Calculated properties

Calculations on Li₃MgCO₇P (space group P1̄, #2) with hybrid DFT (HSE06) yield a net moment of 0.00 μB per atom.